PBE gives Ga₂Al₂SbAs₃ [Fmm2] a density ρ of 4.462 g cm⁻³, a ⟨d_NN⟩ of 2.509 Å, a unit cell dimension a of 8.287 Å, a b lattice parameter of 8.294 Å, a c-axis lattice parameter of 11.69 Å and an average distance between As and its 4 nearest neighbours of 2.501 Å.
optB88-vdW gives the (110) surface of AgCuIn4 [Cmme] (9.4 Å film) a vacuum work function of 4.21 eV.